First-principles data

intermetallic Pd3CuGa2 (Ibam, no. 72), (0 1 0) surface plane, thickness t = 19.7 Å; HSE06 hybrid DFT; calculated band gap 0.0 eV